{"compound": "α-cristobalite SiO2(101) with 4.9 single silanols per nm²", "system": "band of the O-H stretch of weakly hydrogen-bonded OH bonded to Si (the higher in wavenumber of 2 such; one mode per cell) at the reacting site after the step O-Ru(C5H5)* + H2O + H2O → O-Ru(OH)* + CpH + H2O (earlier: RuCp2 binds at O-H and loses Cp as CpH), 1.6 nm² cell", "method": "rev-vdW-DF2", "remark": "not checked against measurements; the product may have lower forms", "integrated IR absorption intensity per cell, polarised along the surface normal [km/mol]": 16}
{"compound": "Ru(0001) with a (2×2) O adlayer at quarter-monolayer coverage in hcp hollows", "system": "band of the symmetric C-H stretch of CH3 bonded to Si (3 modes per cell) at the reacting site after the step SiMe3(NMe2) → SiMe3* + NMe2*, 1.0 nm² per periodic cell", "method": "r²SCAN+rVV10", "remark": "not checked against measurements; the product may have lower forms", "integrated IR absorption intensity per cell, polarised along the surface normal [km/mol]": 4.3}
{"compound": "clean silicon (100) surface with p(2×2) dimer buckling", "system": "band of the Si-Cl stretch of Cl bonded to Si (one mode per cell) at the reacting site after the step SiMe3Cl → SiMe3* + Cl*, 1.2 nm² per periodic cell", "method": "DFT (PBEsol)", "remark": "not checked against measurements; the product may have lower forms", "integrated IR absorption intensity per cell, polarised along the surface normal [km/mol]": 12}
{"compound": "amorphous InGaZnO4 with 6.9 OH per nm²", "system": "band of the bend of OH bonded to Al and In (the lower in wavenumber of 2 such; one mode per cell) at the reacting site after the step O-AlCl2* + H2O → O-AlCl(OH)* + HCl (earlier: AlCl3 monomer binds at O-H and loses Cl as HCl), 1.2 nm² cell", "method": "r²SCAN+rVV10", "remark": "not checked against measurements; one small patch, and a learned potential made the glass; noisy force constants; the product may have lower forms", "integrated IR absorption intensity per cell, polarised along the surface normal [km/mol]": 67}
{"compound": "β-Si3N4(0001) with 6.0 NH2 and 6.0 NH per nm²", "system": "band of the symmetric N-H stretch of NH2 bonded to Si (one mode per cell) at the reacting site after the step N-H* + Hf(NMe2)4 → N-Hf(NMe2)3* + HNMe2, 1.5 nm² cell", "method": "rev-vdW-DF2", "remark": "not checked against measurements; the product may have lower forms", "integrated IR absorption intensity per cell, polarised along the surface normal [km/mol]": 0.7}